LAK run on PdIn in Pm-3m, +0.75% uniaxial strain along [111] finished: V/N = 18.8 A^3/atom
r2SCAN run on orthorhombic V₃MoSi₂ in Fmm2, no. 42 finished: average DOS within approximately ±0.2 eV of the Fermi level = 0.978 states/eV per atom, Drude ħω_p (rms average over x, y and z) = 3.641 eV, ρ0λ averaged over transport directions = 10.38 10⁻¹⁶ Ω m²
MGGAC run on monoclinic Cd₄S₂SeTe in Cm, no. 8 finished: electron band mass = 0.18 m_e
HISS run on tetragonal BeHgGeTe₄ in I-4, no. 82 finished: calculated electronic band gap = 1.11 eV
HSE06 run on MgScTiCSn in Pmmm finished: elastic-constant Debye temperature TD = 544.0 K
r2SCAN+SOC run on CdHg3ZnSe5 in Imm2, at 4 GPa finished: V/N = 26.0 A^3/atom
r2SCAN run on rhombohedral CsSr₂O₆I in R3, no. 146 finished: V/N = 18.0 A^3/atom
r2SCAN+SOC run on hexagonal Mg₂LaCdP₃ in P6₃/mmc, no. 194 finished: electron band mass = 0.52 m_e
HISS run on tetragonal Al₅P₄Sb in I-4, no. 82 (remark: doubtful) finished: electron band mass = 0.31 m_e
MS-PBEl run on rhombohedral CaCdBr₂ in R-3m, no. 166 (remark: doubtful: it relaxed to a cell whose proportions differ from the given one's by over 8%) finished: calculated electronic band gap = 2.21 eV
HSE06 run on monoclinic BaAu₂Bi₂ in P2₁/m, no. 11 finished: average DOS within approximately ±0.2 eV of the Fermi level = 0.302 states/eV per atom
HSE06 run on BaB2PbO6 in R-3, +1% biaxial strain in the (10-10) plane finished: calculated electronic band gap = 3.46 eV
PET-MAD-S 1.6 (machine-learned potential) run on monoclinic Ba₄Cd₂BiAsSb₂ in Pm, no. 6 finished: Hill-averaged shear modulus GH = 12.02 GPa, Young's modulus E in the Hill approximation = 31.76 GPa, νH = 0.321, polycrystalline longitudinal sound velocity = 2.786 km/s, isotropic aggregate VS = 1.431 km/s, elastic-constant Debye temperature TD = 143.4 K
PBEsol run on orthorhombic yttrium diboride in Cmcm, no. 63 finished: average DOS within approximately ±0.2 eV of the Fermi level = 0.446 states/eV per atom, Drude ħω_p (rms average over x, y and z) = 4.463 eV, ρ0λ averaged over transport directions = 12.77 10⁻¹⁶ Ω m²
rMS-RPBEl run on orthorhombic ZrTiSi₂ in Pmn2₁, no. 31 finished: average DOS within approximately ±0.2 eV of the Fermi level = 0.279 states/eV per atom
r2SCAN run on VSe in P63/mmc, -1% uniaxial strain along [0001] (remark: not the ground state) finished: average DOS within approximately ±0.2 eV of the Fermi level = 0.114 states/eV per atom, spin polarization near EF = 26.78 %, largest atomic spin magnetic moment = 2.707 μ_B, energy relative to the unstrained structure = 0.681 meV atom⁻¹, tension-positive uniaxial stress = -1.052 GPa